* PdTeBr₂ (space group P2₁/m, monoclinic): HSE06+D3(BJ) calculated band gap 0.68 eV
* AgBiOTe (space group Cmme, orthorhombic), at 1.5 GPa: optB86b-vdW calculated band gap 0.22 eV
* SrB₂C₂ (space group I4/mcm, tetragonal): DFT-PBEsol shear modulus (Hill average) 96.36 GPa, Young's modulus (Hill average) 233.3 GPa, elastic constant C11 382.6 GPa, elastic constant C12 195.9 GPa, elastic constant C13 25.51 GPa
* K2Cd2OSe2 (space group C2/m): sX-LDA calculated smallest direct gap 2.132 eV
* La₂PdPt (space group Amm2, orthorhombic): HSEsol calculated band gap 0.00 eV
* In₂Ga₂S₅Se (space group C2, monoclinic), -3% uniaxial strain along [100]: MACE-MPA-0 (machine-learned potential) energy relative to the unstrained cell 3.964 meV/atom, uniaxial stress, positive in tension -2.013 GPa
* CuIr₂Sn₂ (space group C2/m, monoclinic): optPBE-vdW volume 18.5 Å³/atom
* fluorite-type platinum dialuminide (space group Fm-3m, cubic), +1.2% uniaxial strain along [111]: MS1 density of states within about 0.2 eV of the Fermi level 0.386 states/eV per atom, mean Fermi velocity 10.13 10⁵ m/s, energy relative to the unstrained cell 1.164 meV/atom, uniaxial stress, positive in tension 1.757 GPa
* Sc₄InAl (space group P-6m2, hexagonal), +1.5% shear strain between [0001] and [1-100]: r2SCAN+SOC density of states within about 0.2 eV of the Fermi level 1.258 states/eV per atom, energy relative to the unstrained cell 0.775 meV/atom, shear stress 0.751 GPa
* lutetium stannate (Lu₂Sn₂O₇) (space group C2/m, monoclinic): HISS mean electron mass 0.42 m_e
* Zr₄AgGa (space group I422, tetragonal): DFT-PBEsol calculated band gap 0.00 eV
* In₂Bi₂Se₅ (space group P-3m1, trigonal): DFT (LDA) volume 25.5 Å³/atom